DFT results

At the PET-MAD corrected by r2SCAN, by classical dynamics at 300 K level, LaIrB in P21/c (temperature: 1200) shows a linear thermal expansion at 300 K in dynamics under a potential corrected by DFT of 7.8 10⁻⁶/K.

At the PET-OMat corrected by r2SCAN, by classical dynamics at 300 K level, λ-PrBO3 (temperature: 1600) shows a linear thermal expansion at 300 K in dynamics under a potential corrected by DFT of 13.7 10⁻⁶/K.